| Compound | Symmetry | Theory | Remark | top zone-centre optical mode [cm^-1] |
|---|---|---|---|---|
| magnesium mercury oxide (Mg5HgO6) | Amm2 | PET-MAD-S 1.6+D3(BJ) (machine-learned potential) | without LO-TO splitting | 648 |
| Mg2SnSiAs4 | I-4 | PET-OMAD-S (machine-learned potential) | without LO-TO splitting | 375 |